1. antiperovskite Yb3SnO [Pm-3m]: DFT (r2SCAN) Yb-5d N(E_F) per eV per Yb atom 0.044, Yb-4f N(E_F) per eV per Yb atom 0.59, Sn-5s N(E_F) per eV per Sn atom 0.001, Sn-5p N(E_F) per eV per Sn atom 0.019, O-2p N(E_F) per eV per O atom 0.013
2. Rb2CrTiS4 [Fddd]: r²SCAN+rVV10 valence band edge splitting ΔE_v between spin channels 1.66 eV, spin splitting between the conduction band edges 0.40 eV
3. AgCuPtF6 [P42nm]: DFT (r2SCAN) formation energy -1.43 eV atom⁻¹
4. C6H12Cl4N2O2Sn [P-1]: r²SCAN+rVV10 energy separation between the two highest valence bands 0.01 eV
5. C8H8O4Zn [P-1]: r²SCAN+rVV10 electron band mass 1.70 m0
6. C20H16Cl2N2O4Zn2 [P-1]: r²SCAN+rVV10 shifted to the HSE06 gap principal index of refraction at λ = 589 nm with vibration direction 13° from c 1.58, index of refraction at 38° to the a-axis for a wavelength of 589 nm 1.93, refractive index at 589 nm in a direction 44° from the b axis 1.94
7. Cu2ZrTeSeS [C2/m]: DFT (r2SCAN) stiffness matrix element C44 17.5 GPa, stiffness matrix element C55 20.9 GPa, stiffness matrix element C66 18.5 GPa, stiffness matrix element C15 16.5 GPa, stiffness matrix element C25 7.8 GPa, stiffness matrix element C35 9.6 GPa
8. alpha-CsReO4: DFT (r2SCAN) formation energy -2.05 eV atom⁻¹ [experimental value: CsReO4 (Pnma): formation enthalpy = -1076 kJ/mol, or -1.859 eV/atom (298 K)]